Simulation summary

| Compound | Case | Method | Remark | Isotropic 14N hyperfine parameter at the most spin-polarized atom in charge state +4 [MHz] |
|---|---|---|---|---|
| an Al vacancy near the interface of pseudomorphic Al0.5Ga0.5N on GaN(0001) | 1.0 Å into the Al0.5Ga0.5N from interface 2, the N face, (000-1), of GaN against Al0.5Ga0.5N, at a site bonded to 4 N | HSE06 | one site in one model; the defect moves or rebonds away from this site; this method missed its lab check | 30.5 |